Computed values

With r2SCAN+rVV10 with HSE06 band edges, we obtain for P-3m1 CaZn2As2(0001) on Fm-3m HfO2(111) a valence offset (film less substrate) of 4.15 eV and a conduction offset (film less substrate) of -0.0679 eV.

With DFT (r2SCAN), we obtain for Co$_{3}$C (space group Pnma) a largest atomic moment of 1.38 μB, a magnetisation of 1.27 T, a size of the spin polarisation at Fermi level of 60 % and a lead of parallel spins over the best other order of 43 meV per magnetic atom.

Calculations on P63mc AlN(0001)A on P63/mmc MoTe2(0001) with r2SCAN+rVV10 yield a shortest distance across of 3.11 Å.

With r2SCAN+rVV10 with HSE06 band edges, we obtain for I-42m Cu2HgGeS4(001) on F-43m GaP(110), fit 2 a valence offset (film less substrate) of 0.851 eV and a conduction offset (film less substrate) of -0.279 eV.